First-principles data

Formula, Symmetry, Method, Calculated band gap Eg [eV]
tetragonal PbCu3, P4/nmm, r2SCAN, 0.00